Simulation summary

1. β-Ga2O3, nearest-neighbor F_{O}–Be_{Ga} pair, charge 0, at a 4-fold site of Ga and a 3-fold site of O, Cs symmetry, atom: the defect's Be, with 3 O as neighbours: r²SCAN on-site IFC along the stiffest principal axis (rest of the lattice fixed) 21.4 eV/Å², intermediate principal value of the onsite force-constant tensor Φii (all other atoms clamped) 17.8 eV/Å², minimum principal value of the onsite force-constant tensor Φii (all other atoms clamped) 5.44 eV/Å²
2. periclase (MgO), point defect C_{O}, charge +4, C3v symmetry, atom: the defect's C, with 3 O and 4 Mg as neighbours: r²SCAN on-site IFC along the stiffest principal axis (rest of the lattice fixed) 31.8 eV/Å², intermediate principal value of the onsite force-constant tensor Φii (all other atoms clamped) 23.8 eV/Å², minimum principal value of the onsite force-constant tensor Φii (all other atoms clamped) 23.8 eV/Å²